Computed values

HSE06 predicts that Pt_Zr in monoclinic zirconia (charge +2, spin 1, about C1 symmetry, nucleus: O with 1 Pt at 1.98 Å and 3 Zr at 2.24 to 2.45 Å, 2.94 Å from the atom with the most spin) (remark: a lower, rearranged state exists) has an isotropic ¹⁷O hyperfine coupling a of -5.03 MHz, an axial ¹⁷O hyperfine coupling b (A∥ = a + 2b) of -11.2 MHz, a quadrupole coupling eQVzz/h of ¹⁷O of -6.51 MHz, a field-gradient asymmetry η of 0.34, a net spin on the atom (in its Voronoi cell) of 0.133 electrons and a net s spin on the atom (in its PAW sphere) of 0.002 electrons. HSE06 gives Si_Hf-Y_Hf in monoclinic hafnium oxide (space group P2_1/c) (charge 0, spin 1/2, about C1 symmetry, nucleus: O with 3 Hf at 2.05 to 2.13 Å, 2.72 Å from the atom with the most spin) (remark: a lower, rearranged state exists) an isotropic ¹⁷O hyperfine coupling a of -3.71 MHz, an axial ¹⁷O hyperfine coupling b (A∥ = a + 2b) of -2.87 MHz, a quadrupole coupling eQVzz/h of ¹⁷O of -0.73 MHz, a field-gradient asymmetry η of 0.75, a net spin on the atom (in its Voronoi cell) of 0.015 electrons and a net s spin on the atom (in its PAW sphere) of 0.001 electrons. PBEsol on HSE06 geometries predicts that Be_Si-Ga_Si in 4H-silicon carbide (space group P6_3mc) (4H polytype, charge 0, spin 1/2, on the hexagonal site of Si and the hexagonal site of Si, about C1 symmetry, nucleus: Si with 4 C at 1.85 to 1.91 Å, 1.87 Å from the atom with the most spin) (remark: not fully relaxed; probably depends on the cell's size; the isotropic part lacks core polarization) has an isotropic ²⁹Si hyperfine coupling a of 7.78 MHz and an axial ²⁹Si hyperfine coupling b (A∥ = a + 2b) of -0.59 MHz. rev-vdW-DF2//r2SCAN+rVV10 predicts that the etch step (*Si)2GeH2 → the surface without it + GeH2(g) (GeH2 leaving; once the site has reacted with 1 H2) on (100)-oriented Si0.5Ge0.5 with a 2×1 surface whose dimer atoms each carry one H (at the Ge that starts bonded to H at 1.53, H at 1.54, Si at 2.39 and Si at 2.40 Å, whose 2.40 Å bond breaks, whose 2.39 Å bond breaks, 1.22 nm² cell) (remark: r2SCAN+rVV10 missed its lab check on desorption; one random arrangement of the alloy) has a reaction energy (to the separated products) of 3.85 eV. PBEsol ΔSCF on HSE06 geometries predicts that a Si atom (bonded to 3 O at 1.61 to 1.62 Å and 1 B at 2.09 Å; bonded to the added B; 0.3 Å into the Si from the interface) at a Si dangling bond (backed by three Si, a model of the Pb1 centre) with B in place of the Si (charge 0; 1.1 Å into the Si from the interface) in a stack of SiO2 on (001)-oriented Si (remark: atoms' shifts narrowly missed their lab check; one small model of the interface; the frozen core made Si's shifts 12% too large in test molecules) has a core-level Si 2p binding-energy shift (relative to the mean line inside the Si without the defect) of 1.91 eV, an initial-state part of the Si 2p shift (relative to the mean line inside the Si without the defect) of 0.73 eV and a final-state (screening) part of the Si 2p shift (relative to the mean line inside the Si without the defect) of 1.18 eV. r2SCAN gives Al on Si's site next to Te on Si's site in diamond cubic Si (space group Fd-3m) (net spin 0 μB at charge +1 and 1 μB at charge 0) (remark: depends on the cell's size; such values missed their lab check) a relaxation energy (charge +1, from the geometry of charge 0) of 0.02 eV, a Huang Rhys factor (charge +1, from the geometry of charge 0) of 1.3, an effective phonon energy (charge +1, along the +1/0 configuration coordinate) of 19 meV, a relaxation energy (charge 0, from the geometry of charge +1) of 0.02 eV, a Huang Rhys factor (charge 0, from the geometry of charge +1) of 1.2 and an effective phonon energy (charge 0, along the +1/0 configuration coordinate) of 17 meV. rev-vdW-DF2 predicts that AlI3 on the Al/Sc-terminated (111) surface of Al3Sc at an initial N(CH3)2 coverage of 4.3 nm⁻² (1.16 nm² cell) (remark: this method missed its lab check on clean surfaces; an adsorbed state may be short-lived) has an adsorption energy (negative if bound) of -0.78 eV. DD-r2SCAN predicts that Pt on In's site in zinc-blende InP (space group F-43m) (net spin 3 μB at charge 0 and 2 μB at charge -1) (remark: the spin is unsure; from an extrapolated curve; such barriers missed their lab check, and real ones can be far lower) has a classical capture barrier from the configuration-coordinate curves (electron capture at charge 0) of 0.37 eV and a classical capture barrier from the configuration-coordinate curves (hole capture at charge -1) of 0.56 eV. HSE06 on r2SCAN+rVV10 geometries gives the polar Pca2₁ phase of Hf0.5Zr0.5O2 with 12.5 cat.% Ti ((111) film at +2% biaxial strain, one quasi-random Hf14Zr14Ti4O64 cell, uniform polarization reversal with the polar and spacer layers swapping roles) (remark: not checked against measurements; may be too low, as this method's own top may lie elsewhere) a switching barrier of 1.3 meV per formula unit. harmonic transition-state theory on r2SCAN+rVV10//rev-vdW-DF2 gives the surface reaction SiBr3(ads) → SiBr2(ads) + Br(ads) on ScSi(010) with mixed Sc/Si termination (c < a < b) (remark: the same calculation in rev-vdW-DF2 missed its lab check on barriers; further bonds break past the saddle) a log10 of the forward rate constant in s⁻¹ (200 °C) of 12.0, a log10 of the forward rate constant in s⁻¹ (300 °C) of 12.0, a log10 of the forward rate constant in s⁻¹ (400 °C) of 12.1 and a log10 of the backward rate constant in s⁻¹ (300 °C, per site at unit coverages) of -0.7. RPBE on r2SCAN geometries predicts that Au diffusing by the vacancy mechanism in hexagonal Ti2AlC (space group P6_3/mmc) (on Al's site, paired with a vacancy of Al) (remark: not checked against measurements) has a solute-vacancy binding energy (positive if they attract) of 0.21 eV. PBEsol on rescaled r2SCAN geometries gives F trapped at a vacancy of C in trigonal ditungsten carbide (W2C) (space group P-31m) (the lowest of the inequivalent C sites, F next to 6 W and 1 C, including the vacancy's formation, F taken from HF with release of H2, removed C referred to the pure element) (remark: not checked against measurements) a solution energy (without zero-point energy) of 3.41 eV and a solution energy (with zero-point energy from r2SCAN) of 3.34 eV. PBEsol gives C diffusion along the (21-31) twin boundary in hcp Ru (remark: the same calculation in r2SCAN missed its lab check) a segregation energy from its most stable site in bulk Ru (negative if bound) of -1.57 eV. r2SCAN ΔSCF on r2SCAN+rVV10 geometries predicts that an O atom (bonded to Ru; one of 2 alike) of intact adsorbed RuO4 on chlorinated rutile TiO2(110), with 2.6 terminal Cl and 2.6 bridging Cl per nm² (coverage 0.87 per nm²) (remark: its lab check passed, but had no case like this) has an initial-state part of the O 1s shift (relative to the substrate's own line) of 2.21 eV. r2SCAN+rVV10 predicts that GaN(0001) with 75% of the surface Ga atoms terminated by NH2 and 25% by NH3, after adsorption of 1.9 HF/nm² (1.05 nm² cell) (remark: from a provisional projection; the polar slab has an unscreened field) has a mean ICOHP of the intact back bonds to N before the modification (surface Ga bonded to 1 F of the added atoms) of -5.64 eV and a mean ICOHP of the intact back bonds to N after the modification (surface Ga bonded to 1 F of the added atoms) of -5.97 eV. HSE06 on r2SCAN+rVV10 geometries predicts that antipolar orthorhombic (Pbca) Hf0.5Zr0.5O2 with Al on 9.38% of the cation sites and V on 9.38% of the cation sites (stress-free, one quasi-random Hf13Zr13Al3V3O64 cell) (remark: not checked against measurements) has a highest filled level relative to the polar Pca21 phase's (aligned at the anions) of 0.11 eV and a lowest empty level relative to the polar Pca21 phase's (aligned at the anions) of 0.07 eV. RPBE//rev-vdW-DF2 gives the reaction N2H4* + Br* → NH2NH* + HBr* on the Hf/N-terminated HfN(100) surface (remark: freeing the products takes more than this barrier; the path's real top is probably higher; probably too high; only an estimate, as no saddle converged; a reactant or product has no intact minimum) an activation barrier from the separately adsorbed reactants of 1.76 eV. rev-vdW-DF2 gives the reaction Rh(EtCp)(chd)* → Rh(cyclo[CH2CHCHCHCHCH])(EtCp)* + H* on Rh(111) precovered with 1.3 (EtCp) per nm² (1.57 nm² cell, chd: 1,3-cyclohexadiene) a C-H distance in the transition state (breaking bond) of 1.49 Å, a magnitude of the transition state's imaginary frequency (rigid slab) of 869 cm-1, a net Bader charge on the adsorbate in the transition state of 0.00 e and a zero-point correction to the forward barrier of -0.15 eV. HISS predicts that near-interfacial interstitial C in a stack of nitrided SiO2 on the polar faces of 4H-SiC (0.6 Å into the amorphous SiO2 from interface 2, the C face, (000-1), of 4H-SiC against nitrided SiO2, bonded to 1 N + 1 O + 1 Si at charge +2, bonded to 1 N + 1 O + 2 Si at charge -2, Fermi level at the VBM of 4H-SiC, against graphite) (remark: one site in one model; includes a wider rearrangement of the stack; not checked against measurements) has a formation energy (charge 0) of 2.66 eV, a formation energy (charge -1) of 5.90 eV and a formation energy (charge -2) of 10.16 eV. RPBE + transition-state theory with a kT/h prefactor gives the As_2O≡Ga• defect near the interface of Al2O3 on cation-ended In0.5Ga0.5As(001) (0.5 Å into the In0.5Ga0.5As from interface 2, the lower cation-terminated (001) face of In0.5Ga0.5As against Al2O3, total charge 0, reaction: among the atoms of Ga-H + H′2, a step that breaks In-H and H-H and forms Ga-H, In-O and H-H) (remark: one path at one site in one model; a more direct path may be much lower; the reactants have a lower arrangement; not checked against measurements) a log10 of the zero-point-corrected forward rate per second (at 125 °C) of 8.2 and a log10 of the zero-point-corrected forward rate per second (at 400 °C) of 10.4. r2SCAN gives P hopping between interstitial positions in hexagonal tantalum disilicide (TaSi2) (space group P6_222) (on the way P takes a site of Si and pushes that atom out, at the highest saddle for diffusion along [001], P next to 4 Si and 5 Ta, host Si displaced off the lattice sites) a shortest P-Si distance of 2.26 Å, a shortest P-Ta distance of 2.53 Å and a distance of P from the nearest ideal Si site (a vacated one) of 0.29 Å. ωB97X-D3(BJ) predicts that the entrance-channel complex of the protolysis AlH(CH3)2(g) + HN(CH3)2(g) → Al(N(CH3)2)(CH3)2(g) + H2(g) (singlet) has a Al-H distance (bond that the reaction breaks) of 1.62 Å, a Al-H Mayer bond order (bond that the reaction breaks) of 0.95, a H-N distance (bond that the reaction breaks) of 1.02 Å, a H-N Mayer bond order (bond that the reaction breaks) of 0.94, a Al-N distance (bond that the reaction forms) of 2.06 Å and a Al-N Mayer bond order (bond that the reaction forms) of 0.48. r2SCAN+rVV10 gives a single Hf adatom on monolayer WSe2 (remark: this method missed its lab check on barriers; the adatom is metastable, as it's lower once it enters or rearranges the surface) a hopping diffusion barrier in the easiest direction of 0.609 eV. r2SCAN gives Hf located at the Σ7 (321)[-111] symmetrical tilt grain boundary in body-centred cubic Mo (substituting on the most compressed Mo site, one solute atom per 0.93 nm²) (remark: this method missed its lab check) a segregation energy from a substitutional site in bulk Mo (negative if bound) of 0.43 eV.